Computed values

| Compound | Space group | System | Theory | Result |
|---|---|---|---|---|
| PbBa4SeI2 | P2/m | - | HSE06 hybrid DFT | theoretical smallest direct gap 0.157 eV |
| C10H14O4Pt | P-1 | under an applied pressure of 1.5 GPa | DFT-LDA | theoretical smallest direct gap 2.235 eV |
| PbGaAlBr6 | R3 | +1% uniaxial deformation along [11-20] | r²SCAN+rVV10 | theoretical smallest direct gap 3.142 eV |
| TiAl2BaO6 | R-3 | - | HSE06 hybrid DFT | theoretical smallest direct gap 5.070 eV; median energy of the optical transitions 10.77 eV |